Simulation summary

| compound | system | functional | remark | mean ΔE_r per molecule [eV] | reaction energy for re-adsorption of the most weakly bound molecule [eV] |
|---|---|---|---|---|---|
| clean W(110) | full inhibitor layer of thiophene (bound by thiophene → C4H4S*), supercell area 1.48 nm², surface density 2.7 molecules per nm² | optB88-vdW//r2SCAN+rVV10 | r2SCAN+rVV10 missed its lab check on layers' densities and losses | -3.60 | -2.87 |
| TiN(100) (clean surface) | full inhibitor layer of butyl(dimethylamino)dimethylsilane (bound by SiMe2(nBu)(NMe2) → SiC8H20N* + ½ H2), supercell area 1.78 nm², surface density 1.7 molecules per nm² | r2SCAN+rVV10 | this method missed its lab check on layers' densities and losses; this layer may not form | -1.23 | -1.05 |
| amorphous SiO2 with 4.1 OH per nm² | full inhibitor layer of 1,2-ethanedithiol (bound by ethanedithiol → C2H5S2* + H*, opening a bond of the surface), 1.45 nm² cell, 3.4 molecules per nm² | r2SCAN+rVV10 | this method missed its lab check on layers' densities and losses; one patch of a glass that a learned potential made; sensitive to the site; the slab has a lower form; this layer may not form | -0.43 | -0.36 |